First-principles data

Task: estimate the r2SCAN meta-GGA result for a dilute As solute in Ir3B2 (Fdd2).
Answer: enthalpy of solution of As substituting for B 1.23 eV, solution energy of As on the B site at saturation 2.06 eV and volume change per As atom substituting for B 10.8 Å³